{"compound": "KCoP3O9", "space_group": "P-6c2", "method": "r2SCAN+U and HSE06", "maximum longitudinal piezoelectric stress coefficient [C/m²]": 0.05, "maximum longitudinal piezoelectric coefficient d33* [pC/N]": 0.6, "largest shear piezoelectric modulus d [pC/N]": 1.2, "hydrostatic d coefficient magnitude [pC/N]": 0.0, "maximum longitudinal piezoelectric voltage coefficient [mV m/N]": 12.4, "(k_t²)_max [%]": 0.0}
{"compound": "hexagonal AgF", "space_group": "P6₃/mmc, hexagonal", "method": "HSE06 + SOC", "intrinsic thermopower at 900 K with a scattering rate proportional to the density of states [μV K⁻¹]": -769}
{"compound": "Mg2CdSeS2", "space_group": "Cmc21", "method": "r2SCAN+rVV10 and r2SCAN", "remark": "signs depend on the cell's orientation", "piezoelectric charge coefficient d15 [pC/N]": -12.7, "piezoelectric charge coefficient d24 [pC/N]": -12.9, "piezoelectric charge coefficient d31 [pC/N]": -5.1, "piezoelectric charge coefficient d32 [pC/N]": -5.2, "piezoelectric charge coefficient d33 [pC/N]": 10.9}
{"compound": "monoclinic VK₃O₃S", "space_group": "P2₁/m, monoclinic", "method": "r2SCAN", "K a-axis RMS displacement at 298 K [Å]": 0.160, "root mean square displacement (RMSD) of K along the crystallographic b axis at 298 K [Å]": 0.142, "square root of the c-axis mean-square displacement (MSD) of K at 298 K [Å]": 0.144, "V a-axis RMS displacement at 298 K [Å]": 0.117, "root mean square displacement (RMSD) of V along the crystallographic b axis at 298 K [Å]": 0.100, "square root of the c-axis mean-square displacement (MSD) of V at 298 K [Å]": 0.109}